At the r²SCAN+rVV10 level, the reaction Ni* + F* + HNMe2(g) → Ni(NMe2)* + HF(g) at a top Ni atom (originally bonded to 5 F) on NiF2(110) (1.20 nm² cell) (remark: not checked against measurements) shows a reaction energy of the ligand's uptake of 1.30 eV.
According to PBEsol on r²SCAN+rVV10 geometries, In_Al at the 180° domain wall parallel to (21-30) in hexagonal wurtzite AlN (an IDB* with a kink every 2½ cells, whose step moves those kinks, charge 0, one defect per 123 Å² of wall) (remark: not checked against measurements) has a barrier for the wall to step through the defect (easier direction) of 1.279 eV, a barrier for the wall to step through the defect (harder direction) of 1.287 eV, a highest overall climb for the wall to pass the defect (easier direction) of 1.565 eV, a highest overall climb for the wall to pass the defect (harder direction) of 1.574 eV and a barrier for the same area of wall without the defect of 1.397 eV.
At the optB88-vdW//rev-vdW-DF2 level, O2 adsorbed on Ir(111) precovered with 7.8 CO per nm² (1.03 nm² cell) (remark: the same calculation in rev-vdW-DF2 missed its lab check on clean surfaces) shows an adsorption energy (negative if bound) of -1.34 eV and a change in adsorption energy from the clean surface (positive if weaker) of 0.27 eV.
At the r²SCAN + T-matrix level, Mo on Hf's site in monoclinic HfO2 [P21/c] (charge +2) (remark: not checked against measurements; the defect's scattering is probably a little low; a charged defect's resonance can depend on the cell's size; the host's anharmonic force constants fit less well than usual) shows a lowest resonant phonon-scattering frequency (sharp or broad, from the scattering phase shifts) of 6.1 THz.
At the r²SCAN+rVV10 level, the ML GaSe/ML Al2Se3 vdW heterostructure (Al2Se3 in the polar α-In2Se3 phase) (1×1 on 1×1 cells, the polar layer strained to fit, as the polar layer's dipole switches from away from GaSe to toward it) (remark: not checked against measurements) shows a change in energy of 0.51 meV/Å², a change in the electrostatic potential step (vacuum above minus below) of 3.831 V and a change in the mean electrostatic potential at GaSe's atoms relative to the polar layer's of 1.894 V.
At the rev-vdW-DF2 level, Al(MeCp)I adsorbed on Al-terminated D023-ZrAl3(110) (remark: some starts fell apart, so it may be short-lived) shows a net Bader charge on the adsorbate of -0.74 e, a work function change on adsorption (one adsorbate per 1.47 nm²) of -0.25 eV and a highest harmonic wavenumber of the adsorbate of 3129 cm-1.
At the DFT-PBEsol level, BeTe [F-43m] (in shear on (111) along [11-2], other stresses relaxed) (remark: not checked against measurements; another distortion may set in much earlier) shows an engineering shear strain at the peak stress of 52.5 %.
At the RPBE level, Cu at the coincidence interface of Rh(111) with N-terminated WC-type TaN(0001) (one solute atom per 1.00 nm², matched at 16:13 surface cells, rotated by 13.9°, TaN strained by 1.5% and 1.5%) (remark: the same calculation in r2SCAN missed its lab check; an idealized interface, with no sites tried inside the TaN; the fracture surfaces are metastable) shows a Rice-Wang change in the work of separation per solute atom (negative if embrittling) (solute on the Rh fracture surface) of 0.13 eV.
According to HSE06 ΔSCF on r²SCAN+rVV10 geometries, a C atom (in C4H12InN2; bonded to 3 H and N; C-N 1.46 Å; one of 2 alike) of the adsorbed product of the step O-H* + In(NMe2)3 → O-In(NMe2)2* + HNMe2 on ZnO(0001) (wurtzite, hydroxylated, 5.6 bridging OH/nm²) (coverage 0.92 per nm²) (remark: not checked against measurements; the slab has an unscreened polarization field; the product may have lower forms) has a core-level C 1s binding-energy shift (relative to C bonded to 3 H and N in gaseous In(NMe2)3) of -2.19 eV.
According to RPBE-D3(0) on r²SCAN+rVV10 geometries, an isolated Br atom on free-standing 1L h-BN with a hexagonal six-atom pore whose 6 rim atoms are each bonded to one H (remark: r2SCAN+rVV10 missed the one such barrier measured; partly strain, at r2SCAN+rVV10's lattice constant) has an energy relative to the free atom (at the transition state for passing through) of 0.50 eV, an energy relative to ½ Br2 (at the transition state for passing through) of 1.62 eV and an energy relative to an adatom on the pristine sheet (at the transition state for passing through) of 0.98 eV.
At the DFT-r2SCAN level, an O atom (bonded to 3 In at 2.01 to 2.14 Å) (the lower in coupling of 2 such) in amorphous In-Ga oxide (In:Ga = 3:1) (defect-free, quenched sample 7) (remark: such values missed their lab check; a learned potential made the glass) shows a quadrupole coupling C_Q of ¹⁷O of 4.18 MHz and a field-gradient asymmetry η of 0.67.
At the DD-PBE0 on HSE06 geometries level, the B_Al–N_i pair in AlN (charge +2, spin 1/2, about Cs symmetry, nucleus: B with 3 N at 1.45 to 1.47 Å, part of the defect, 1.45 Å from the atom with the most spin) shows an isotropic ¹¹B hyperfine coupling a of -21.0 MHz, an axial ¹¹B hyperfine coupling b (A∥ = a + 2b) of 2.41 MHz, a quadrupole coupling eQVzz/h of ¹¹B of 4.30 MHz and a net spin on the atom (in its Voronoi cell) of -0.009 electrons.